Calculated properties

orthorhombic Au5 Hf1 Pd6 [Cmmm, no. 65] | r2SCAN meta-GGA | states at Fermi level with spin-orbit coupling: 0.33 per eV per atom
LaPtZnGe2 [P4/nmm] | r2SCAN meta-GGA | states at Fermi level with spin-orbit coupling: 0.28 per eV per atom